CuZnSSe in P3m1
functional: DFT (PBE)
lowest optical-branch frequency at the BZ center (negative for an imaginary mode): 62.36 cm-1

AuGaAl in R-3m
functional: PET-MAD-S 1.6 (machine-learned potential)
lowest optical-branch frequency at the BZ center (negative for an imaginary mode): 46.46 cm-1

ordered SnS0.5Se1.5 in Cm
functional: PET-OMat-S+D3(BJ) (machine-learned potential)
lowest optical-branch frequency at the BZ center (negative for an imaginary mode): 65.76 cm-1

Fe2Co4Ni in C2/m
functional: PET-OMat-S (machine-learned potential)
lowest optical-branch frequency at the BZ center (negative for an imaginary mode): 115.8 cm-1

Mg3Zn2O5 in C2/m
functional: DFT (PBEsol)
lowest optical-branch frequency at the BZ center (negative for an imaginary mode): 125.3 cm-1

MgCd3S2Se2 in Cm
functional: DFT (PBEsol)
lowest optical-branch frequency at the BZ center (negative for an imaginary mode): 37.62 cm-1

ordered Ga0.8Al0.2Sb in Imm2
functional: DFT (PBEsol)
lowest optical-branch frequency at the BZ center (negative for an imaginary mode): 44.29 cm-1

AuCuSn2 in P-3m1
functional: DFT (PBEsol)
lowest optical-branch frequency at the BZ center (negative for an imaginary mode): 85.77 cm-1

ordered HgS0.5Se0.5 in P3m1
functional: Stillinger-Weber (force field)
lowest optical-branch frequency at the BZ center (negative for an imaginary mode): 49.95 cm-1

ordered Sc0.4In0.4Al0.2N in C2/m
functional: DFT (PBEsol)
lowest optical-branch frequency at the BZ center (negative for an imaginary mode): 112.5 cm-1

ordered InP0.5Sb0.5 in R3m
functional: PET-OMAD-S (machine-learned potential)
lowest optical-branch frequency at the BZ center (negative for an imaginary mode): 41.40 cm-1

Ta3Ge2Si4 in C222
functional: PET-OMat-S (machine-learned potential)
lowest optical-branch frequency at the BZ center (negative for an imaginary mode): 97.54 cm-1

IrNi2Cu in Pmmm
functional: MACE-MPA-0 (machine-learned potential)
lowest optical-branch frequency at the BZ center (negative for an imaginary mode): 109.2 cm-1

MgGeN2 in P3m1
functional: DFT (PBEsol)
lowest optical-branch frequency at the BZ center (negative for an imaginary mode): 153.0 cm-1

ordered GaAs0.8Sb0.2 in R3m
functional: DFT (PBE)
lowest optical-branch frequency at the BZ center (negative for an imaginary mode): 37.60 cm-1

AuCuO4F2 in C2
functional: PBE+D3(BJ)
lowest optical-branch frequency at the BZ center (negative for an imaginary mode): 81.17 cm-1

Ti3Mo4 in C2/m
functional: EAM (force field)
lowest optical-branch frequency at the BZ center (negative for an imaginary mode): 98.12 cm-1

In3Se2S in Cm
functional: PET-MAD-S 1.6+D3(BJ) (machine-learned potential)
lowest optical-branch frequency at the BZ center (negative for an imaginary mode): 37.86 cm-1

HfCoNiSi2 in I-4m2
functional: PET-OMat-S (machine-learned potential)
lowest optical-branch frequency at the BZ center (negative for an imaginary mode): 135.1 cm-1

TiAsCl in P3m1
functional: r²SCAN+rVV10
lowest optical-branch frequency at the BZ center (negative for an imaginary mode): 131.6 cm-1

AgGaO2 in I-42d
functional: MACE-MPA-0 (machine-learned potential)
lowest optical-branch frequency at the BZ center (negative for an imaginary mode): 32.83 cm-1

PtNiGeSi in Pmc21
functional: MACE-MPA-0 (machine-learned potential)
lowest optical-branch frequency at the BZ center (negative for an imaginary mode): 59.52 cm-1

WRuO4 in Cmmm
functional: DFT (PBEsol)
lowest optical-branch frequency at the BZ center (negative for an imaginary mode): 132.3 cm-1

Zr3RhCu2 in Cmmm
functional: PET-OMAD-S (machine-learned potential)
lowest optical-branch frequency at the BZ center (negative for an imaginary mode): 33.84 cm-1